Compound  System  Functional  Remark  Result
amorphous In-Zn oxide (In:Zn = 5:1)  In atom (bonded to 5 O; to 6 O without the defect; 2.49 Å from the defect) at interstitial H (charge -1; as a hydroxyl; nearest metals Zn at 2.2 Å, In at 2.4 Å, In at 2.5 Å, In at 2.7 Å and In at 3.1 Å)  r2SCAN  not checked against measurements; a learned potential made the glass; the structure isn't a minimum in HSE06; it may ionize in a larger cell; metals trap two of the electrons, and in HSE06 such forms are almost never as stable as charge +1; includes a lasting rearrangement of the glass; without the cell's charged background, about 0.2 eV higher per unit of positive charge; with the core hole its sign may differ  initial-state In 1s binding-energy shift (relative to its element's mean in the defect-free film) -0.12 eV; initial-state In 1s binding-energy shift (relative to the same atom without the defect) 0.03 eV
amorphous InGaO_x (In/Ga = 2/1)  In atom (bonded to 4 O; to 5 O without the defect; 2.53 Å from the defect) at an O vacancy holding one H (charge +1; as H on metal; the missing O was bonded to 4 In; nearest metals In at 2.2 Å, In at 2.2 Å, In at 2.5 Å, In at 2.6 Å and Ga at 3.6 Å)  r2SCAN  not checked against measurements; a learned potential made the glass; without the cell's charged background, about 0.2 eV higher per unit of positive charge; with the core hole its sign may differ  initial-state In 1s binding-energy shift (relative to its element's mean in the defect-free film) 0.41 eV; initial-state In 1s binding-energy shift (relative to the same atom without the defect) 0.39 eV
amorphous InGaO_x (In/Ga = 3/1)  In atom (bonded to 6 O; 2.74 Å from the defect) at interstitial H (charge -1; as H on metal; nearest metals In at 1.8 Å, Ga at 2.1 Å, In at 2.7 Å, In at 2.9 Å and In at 3.3 Å)  r2SCAN  not checked against measurements; a learned potential made the glass; usually not the lowest form at this charge; without the cell's charged background, about 0.2 eV higher per unit of positive charge; with the core hole its sign may differ  initial-state In 1s binding-energy shift (relative to its element's mean in the defect-free film) -0.35 eV; initial-state In 1s binding-energy shift (relative to the same atom without the defect) -0.17 eV
a-InGaZnO (In:Ga:Zn = 1:3:6)  In atom (bonded to 5 O and 1 H; to 6 O without the defect; 2.10 Å from the defect) at an O vacancy holding two H (charge 0; as two H on metals; the missing O was bonded to 3 In and 1 Zn; nearest metals Zn at 2.3 Å, In at 2.3 Å, In at 2.4 Å, In at 2.5 Å and In at 3.0 Å)  r2SCAN  not checked against measurements; a learned potential made the glass; with the core hole its sign may differ  initial-state In 1s binding-energy shift (relative to its element's mean in the defect-free film) 0.11 eV; initial-state In 1s binding-energy shift (relative to the same atom without the defect) 0.09 eV
amorphous InZnO_x (In/Zn = 1/3)  In atom (bonded to 5 O; to 6 O without the defect; 3.35 Å from the defect) at an O vacancy holding two H (charge +2; as one H on metal and a hydroxyl; the missing O was bonded to 1 In and 3 Zn; nearest metals In at 1.9 Å, Zn at 2.2 Å, Zn at 2.2 Å, Zn at 2.3 Å and In at 3.3 Å)  r2SCAN  not checked against measurements; a learned potential made the glass; without the cell's charged background, about 0.2 eV higher per unit of positive charge; with the core hole its sign may differ  initial-state In 1s binding-energy shift (relative to its element's mean in the defect-free film) 0.41 eV; initial-state In 1s binding-energy shift (relative to the same atom without the defect) 0.39 eV
amorphous In-Ga-Zn oxide (In:Ga:Zn = 3:1:1)  In atom (neighbours O at 2.10, 2.11, 2.12, 2.22 and 2.26 Å; nearest metal Zn at 3.04 Å), defect-free, quenched sample 7  r2SCAN  not checked against measurements; a learned potential made the glass  initial-state In 1s binding-energy shift (relative to its element's mean in the defect-free film) 0.38 eV
amorphous In-Zn oxide (In:Zn = 1:2)  In atom (bonded to 5 O; 3.21 Å from the defect) at interstitial H (charge -1; as a hydroxyl; nearest metals Zn at 2.3 Å, Zn at 2.4 Å, In at 2.8 Å, Zn at 3.0 Å and In at 3.0 Å)  r2SCAN  not checked against measurements; a learned potential made the glass; it may ionize in a larger cell; metals trap two of the electrons, and in HSE06 such forms are almost never as stable as charge +1; without the cell's charged background, about 0.2 eV higher per unit of positive charge; with the core hole its sign may differ  initial-state In 1s binding-energy shift (relative to its element's mean in the defect-free film) -0.24 eV; initial-state In 1s binding-energy shift (relative to the same atom without the defect) -0.17 eV
a-InGaZnO (In:Ga:Zn = 3:1:2)  In atom (bonded to 5 O; 3.23 Å from the defect) at an O vacancy (charge 0; the missing O was bonded to 1 In and 2 Zn; nearest metals Zn at 1.7 Å, Zn at 1.8 Å, In at 1.8 Å, In at 3.2 Å and Ga at 3.5 Å)  r2SCAN  not checked against measurements; a learned potential made the glass; with the core hole its sign may differ  initial-state In 1s binding-energy shift (relative to its element's mean in the defect-free film) 0.46 eV; initial-state In 1s binding-energy shift (relative to the same atom without the defect) 0.06 eV